According to r2SCAN, La5In3S in P-1 has an average Bader volume per La atom of 26.9 Å3, an average Bader volume per In atom of 40.5 Å3 and an average Bader volume per S atom of 25.3 Å3.